Simulation summary

Calculations on W3HfO8 (space group P3m1) with r2SCAN+U yield a formation energy of -2.4 eV/atom.
Calculations on AlZn6Cu6 (space group Fmm2) with DFT-r2SCAN yield a formation energy of -0.1 eV/atom.
Calculations on Si2CN4 (space group P63/m) with r2SCAN+rVV10 yield a formation energy of -0.6 eV/atom.
With DFT-r2SCAN, we obtain for Nb3S4 (space group P63/m) a formation energy of -1.3 eV/atom.